Computed values

formula & space group & case & functional & density of states within about 0.2 eV of the Fermi level [states/eV per atom] & mean Fermi velocity [10⁵ m/s] & energy relative to the unstrained cell [meV/atom] & uniaxial stress, positive in tension [GPa] \\
\hline
TiPdZn₂ & Fm3̄m & +2.4% uniaxial strain along [110] & DFT (PBEsol) & 0.508 & 3.078 & 2.941 & 2.942 \\